- non-crystalline InGaZnO4, O atom (bonded to 2 In and 1 Ga at 1.84 to 2.17 Å), defect-free, melt-quenched sample 4: LAK on r2SCAN geometries (remark: such values missed their lab check; a learned potential made the glass) NQCC C_Q for ¹⁷O 4.96 MHz